Relaxed structures from a DFT study of the aqueous cleavage of the Si-O bond of Si(OH)F2-OSiH3 (a cluster model of SiO2) by OH⁻; no further explicit waters

They can include metastable forms and fragments. Learned potentials proposed many of the starting structures.

The reactants' complex (2 F, 5 H, 3 O and 2 Si atoms, charge -1, singlet), relaxed in B3LYP-D4 in a continuum of water:
12
pbc="F F F"
O -1.625 0.81 0.792
Si -0.541 0.07 1.628
F -1.097 -1.226 2.435
F 0.056 0.954 2.853
O 0.776 -0.484 0.843
Si 1.572 -0.548 -0.597
O -1.781 0.469 -1.834
H -1.709 0.611 -0.845
H 1.476 0.755 -1.299
H 2.993 -0.856 -0.312
H 0.995 -1.615 -1.448
H -1.116 1.06 -2.217

The products' complex (2 F, 5 H, 3 O and 2 Si atoms, charge -1, singlet), relaxed in B3LYP-D4 in a continuum of water:
12
pbc="F F F"
O -0.147 -1.257 1.164
Si 1.424 -1.178 0.706
F 1.949 -2.711 0.577
F 2.264 -0.687 2.008
O -0.144 1.049 -1.745
Si -1.48 1.482 -0.896
O 1.669 -0.317 -0.567
H -0.382 -1.773 1.951
H -2.173 2.543 -1.667
H -1.13 2.011 0.45
H -2.424 0.347 -0.71
H 0.573 0.492 -1.272

An intermediate (2 F, 5 H, 3 O and 2 Si atoms, charge -1, singlet), relaxed in B3LYP-D4 in a continuum of water:
12
pbc="F F F"
O 0.96 1.86 0.812
Si 0.546 0.685 -0.314
F -0.354 1.852 -1.229
F 1.471 -0.448 0.588
O -0.852 -0.205 -0.075
Si -1.176 -1.594 0.738
O 1.505 0.348 -1.65
H 0.578 2.724 0.606
H -0.882 -1.469 2.188
H -0.422 -2.75 0.19
H -2.627 -1.864 0.576
H 1.252 0.861 -2.43
